Crystal  Space group  Functional  Result
HfIr4Zn2Ga  P4/mmm  r²SCAN  quadrupole coupling size (Ir) 64.2 MHz; highest NQR line (Ir) 32.5 MHz
LaHgSi  Cmcm, no. 63  r²SCAN  quadrupole coupling size (Hg) 14.6 MHz; highest NQR line (Hg) 7.76 MHz; field gradient's asymmetry (Si) 0.03